Computed values

Within transition-state theory on rev-vdW-DF2//r2SCAN+rVV10, the reaction O-H* + SiH2I2 → O-SiH2I* + HI on amorphous SiO2 film surface with an areal OH density of 4.1/nm² (1.45 nm² cell, gas at 10 Pa) (remark: this method missed its lab check on sticking probabilities; one patch of a glass that a learned potential made; the slab has a lower form) is found to have a log10 of the net rate per site in s⁻¹ at 150 °C, for this reaction in the absence of competing ones of -4.7, a log10 of the net rate per site in s⁻¹ at 250 °C, for this reaction in the absence of competing ones of -4.0, a log10 of the net rate per site in s⁻¹ at 350 °C, for this reaction in the absence of competing ones of -3.6 and a log10 of the net rate per site in s⁻¹ at 450 °C, for this reaction in the absence of competing ones of -3.2.

Within transition-state theory on HSE06-D3(BJ)//r2SCAN+rVV10, the reaction SiMe3Cl → SiMe3* + Cl* (SiMe3Cl = chlorotrimethylsilane) on amorphous HfO2 film surface with an areal OH density of 6.7/nm² (1.19 nm² cell, gas at 10 Pa) (remark: r2SCAN+rVV10 missed its lab check on sticking probabilities; a lower path may exist; one patch of a glass that a learned potential made; the product can fall back, so it assumes a further step that takes 1 s; with estimated vibrations) is found to have a log10 of the net rate per site in s⁻¹ at 150 °C, for this reaction in the absence of competing ones of -1.6, a log10 of the net rate per site in s⁻¹ at 250 °C, for this reaction in the absence of competing ones of -1.5, a log10 of the net rate per site in s⁻¹ at 350 °C, for this reaction in the absence of competing ones of -1.4 and a log10 of the net rate per site in s⁻¹ at 450 °C, for this reaction in the absence of competing ones of -2.1.

The reaction O-[C3H9Si]* + HfCl4 → O-HfCl3* + [C3H9Si]Cl at a full inhibitor layer of (dimethylamino)trimethylsilane (bound by SiMe3(NMe2) + H* → SiC3H9* + C2H7N; 2.8 per nm²), less one molecule per cell, on Cu2O(100) with bridging OH at an areal density of 5.6/nm², standing in for copper's native oxide (1.43 nm² cell, gas at 10 Pa) was studied in transition-state theory on r2SCAN+rVV10 (remark: not checked against measurements; with estimated vibrations), where its log10 of the net rate per site in s⁻¹ at 150 °C, for this reaction in the absence of competing ones equals -11.5, its log10 of the net rate per site in s⁻¹ at 250 °C, for this reaction in the absence of competing ones equals -6.8 and its log10 of the net rate per site in s⁻¹ at 350 °C, for this reaction in the absence of competing ones equals -3.9.

The reaction MoCl5 → MoCl4* + Cl* at a full inhibitor layer of trimethoxy(phenyl)silane (bound by SiPh(OMe)3 → SiC8H11O2* + CH3O*; 1.1 per nm²), less one molecule per cell, on bare TiN(100) (1.78 nm² cell, gas at 10 Pa) was studied in transition-state theory on r2SCAN+rVV10 (remark: not checked against measurements; the product can fall back, so it assumes a further step that takes 1 s; with estimated vibrations), where its log10 of the net rate per site in s⁻¹ at 250 °C, for this reaction in the absence of competing ones equals 1.3, its log10 of the net rate per site in s⁻¹ at 400 °C, for this reaction in the absence of competing ones equals 1.1 and its log10 of the net rate per site in s⁻¹ at 550 °C, for this reaction in the absence of competing ones equals 1.0.

The reaction N-H* + MoCl5 → N-MoCl4* + HCl at a full inhibitor layer of benzenethiol (bound by PhSH + NH2* → C6H5S* + NH3; 3.4 per nm²) on amorphous Si3N4 with surface densities of 4.3 NH2 and 4.3 NH per nm² (1.16 nm² cell, gas at 10 Pa) was studied in transition-state theory on HSE06-D3(BJ)//r2SCAN+rVV10 (remark: not checked against measurements; its edge-sharing tetrahedra may be unusually reactive; one patch of a glass that a learned potential made; the slab has a lower form; with estimated vibrations), where its log10 of the net rate per site in s⁻¹ at 250 °C, for this reaction in the absence of competing ones equals -21.4, its log10 of the net rate per site in s⁻¹ at 400 °C, for this reaction in the absence of competing ones equals -17.1 and its log10 of the net rate per site in s⁻¹ at 550 °C, for this reaction in the absence of competing ones equals -14.3.

The reaction O-H* + SiH3Cl → O-SiH3* + HCl on a-Si2N2O surface with 1.7 NH2 nm⁻², 3.4 OH nm⁻² and 3.4 NH nm⁻² (1.18 nm² cell, gas at 10 Pa) was studied in transition-state theory on rev-vdW-DF2//r2SCAN+rVV10 (remark: this method missed its lab check on sticking probabilities; its edge-sharing tetrahedra may be unusually reactive; one patch of a glass that a learned potential made; the slab has a lower form; with estimated vibrations), where its log10 of the net rate per site in s⁻¹ at 150 °C, for this reaction in the absence of competing ones equals -3.9, its log10 of the net rate per site in s⁻¹ at 250 °C, for this reaction in the absence of competing ones equals -3.1, its log10 of the net rate per site in s⁻¹ at 350 °C, for this reaction in the absence of competing ones equals -2.5 and its log10 of the net rate per site in s⁻¹ at 450 °C, for this reaction in the absence of competing ones equals -2.1.

Within transition-state theory on r2SCAN+rVV10, the reaction [C2H3O2]* + Ta(NMe2)5 → NMe2* + [C2H3O2]Ta(NMe2)4* (Ta(NMe2)5 = pentakis(dimethylamido)tantalum) at a full inhibitor layer of acetic acid (bound by AcOH → C2H3O2* + ½ H2; 7.6 per nm²) on Ru(0001) (clean surface) (1.57 nm² cell, gas at 10 Pa) (remark: not checked against measurements; a surface atom is drawn up, over an unknown barrier; from a constrained structure, not a true saddle; the final products' energy is unknown; with estimated vibrations) is found to have a log10 of the net rate per site in s⁻¹ at 150 °C, for this reaction in the absence of competing ones of -83.1, a log10 of the net rate per site in s⁻¹ at 250 °C, for this reaction in the absence of competing ones of -68.4 and a log10 of the net rate per site in s⁻¹ at 350 °C, for this reaction in the absence of competing ones of -58.4.

The reaction [C2H5S]* + Hf(NMe2)4 → NMe2* + [C2H5S]Hf(NMe2)3 (Hf(NMe2)4 = tetrakis(dimethylamido)hafnium) at a full inhibitor layer of diethyl sulfide (bound by Et2S → C2H5S* + C2H5*; 2.7 per nm²), less one molecule per cell, on W(110) (clean surface) (1.48 nm² cell, gas at 10 Pa) was studied in transition-state theory on rev-vdW-DF2//r2SCAN+rVV10 (remark: not checked against measurements; from a constrained structure, not a true saddle; the products lie above the transition state; with estimated vibrations), where its log10 of the net rate per site in s⁻¹ at 150 °C, for this reaction in the absence of competing ones equals -13.5, its log10 of the net rate per site in s⁻¹ at 250 °C, for this reaction in the absence of competing ones equals -12.2 and its log10 of the net rate per site in s⁻¹ at 350 °C, for this reaction in the absence of competing ones equals -11.3.

The reaction MoCl5 → MoCl4* + Cl* at a full inhibitor layer of butanoic acid (bound by nPrCOOH → C4H7O* + O* + ½ H2; 3.9 per nm²) on Mo(110) (clean surface) (1.54 nm² cell, gas at 10 Pa) was studied in transition-state theory on r2SCAN+rVV10 (remark: not checked against measurements; from a constrained structure, not a true saddle; other bonds change too; the adsorbed precursor is ionized, so this holds only at about one per cell; the inhibitors move aside, over an unknown barrier; the product can fall back, so it assumes a further step that takes 1 s; the top may be a constrained point on the way into the layer; with estimated vibrations), where its log10 of the net rate per site in s⁻¹ at 250 °C, for this reaction in the absence of competing ones equals 3.1, its log10 of the net rate per site in s⁻¹ at 400 °C, for this reaction in the absence of competing ones equals -0.8 and its log10 of the net rate per site in s⁻¹ at 550 °C, for this reaction in the absence of competing ones equals -3.2.

Within transition-state theory on r2SCAN+rVV10, the reaction [C6H5S]* + MoO2Cl2 → Cl* + [C6H5S]MoO2Cl at a full inhibitor layer of benzenethiol (bound by PhSH + OH* → C6H5S* + H2O; 2.7 per nm²), less one molecule per cell, on amorphous Al2O3 with 7.2 OH per nm² (1.11 nm² cell, gas at 10 Pa) (remark: not checked against measurements; from a constrained structure, not a true saddle; one patch of a glass that a learned potential made; the slab has a lower form; the true top may be higher; with estimated vibrations) is found to have a log10 of the net rate per site in s⁻¹ at 250 °C, for this reaction in the absence of competing ones of 4.0, a log10 of the net rate per site in s⁻¹ at 400 °C, for this reaction in the absence of competing ones of 3.3 and a log10 of the net rate per site in s⁻¹ at 550 °C, for this reaction in the absence of competing ones of 2.7.

The reaction O-H* + Ru(EtCp)2 → O-Ru(EtCp)* + EtCpH (Ru(EtCp)2 = bis(ethylcyclopentadienyl)ruthenium) at a full inhibitor layer of acetylacetone (enol) (bound by Hacac + OH* → C5H7O2* + H2O; 3.1 per nm²) on amorphous Ta2O5 film surface with an areal OH density of 4.7/nm² (1.27 nm² cell, gas at 10 Pa) was studied in transition-state theory on HSE06-D3(BJ)//r2SCAN+rVV10 (remark: not checked against measurements; crowded by its periodic images; no saddle was found; one patch of a glass that a learned potential made; the products lie above the transition state; the slab has a lower form; with estimated vibrations), where its log10 of the net rate per site in s⁻¹ at 150 °C, for this reaction in the absence of competing ones equals -17.9, its log10 of the net rate per site in s⁻¹ at 250 °C, for this reaction in the absence of competing ones equals -14.8 and its log10 of the net rate per site in s⁻¹ at 350 °C, for this reaction in the absence of competing ones equals -12.7.

The reaction Ru(cymene)(chd) → C16H21Ru* + H* (by C-H scission; Ru(cymene)(chd) = (1,3-cyclohexadiene)(p-cymene)ruthenium) on clean C54-TiSi2(001) surface (1.57 nm² cell, gas at 10 Pa) was studied in transition-state theory on rev-vdW-DF2//r2SCAN+rVV10 (remark: this method missed its lab check on sticking probabilities; a higher saddle may lie on the way; assumes that the H is carried off; the adsorbed molecule has a nearly broken bond; the slab has a lower form), where its log10 of the net rate per site in s⁻¹ at 150 °C, for this reaction in the absence of competing ones equals 4.2, its log10 of the net rate per site in s⁻¹ at 250 °C, for this reaction in the absence of competing ones equals 4.1, its log10 of the net rate per site in s⁻¹ at 350 °C, for this reaction in the absence of competing ones equals 4.1 and its log10 of the net rate per site in s⁻¹ at 450 °C, for this reaction in the absence of competing ones equals 4.0.

The reaction O-H* + Ru(tmm)(CO)3 → O-Ru(CO)3(tmm·H)* (Ru(tmm)(CO)3 = tricarbonyl(trimethylenemethane)ruthenium) at a full inhibitor layer of pyridine (bound by pyridine + H* → C5H6N*; 1.4 per nm²), less one molecule per cell, on amorphous TiO2 film surface with an areal OH density of 4.1/nm² (1.46 nm² cell, gas at 10 Pa) was studied in transition-state theory on optB88-vdW//r2SCAN+rVV10 (remark: not checked against measurements; one patch of a glass that a learned potential made; the product can fall back, so it assumes a further step that takes 1 s; with estimated vibrations), where its log10 of the net rate per site in s⁻¹ at 150 °C, for this reaction in the absence of competing ones equals -2.1, its log10 of the net rate per site in s⁻¹ at 250 °C, for this reaction in the absence of competing ones equals -4.1 and its log10 of the net rate per site in s⁻¹ at 350 °C, for this reaction in the absence of competing ones equals -5.7.